DFT results

compound; space group; system; theory; result
Zn2TaN3; #36; -; DFT (r2SCAN); "rms displacement at 298 K (Zn, a) 0.082 Å; rms displacement at 298 K (Zn, b) 0.079 Å; rms displacement at 298 K (Zn, c) 0.084 Å; rms displacement at 298 K (Ta, a) 0.061 Å; rms displacement at 298 K (Ta, b) 0.059 Å; rms displacement at 298 K (Ta, c) 0.066 Å"
Ge3SeS2; #11; calculated at 600 K; r2SCAN+rVV10; lattice thermal conductivity (b) 2.1 W/(m K)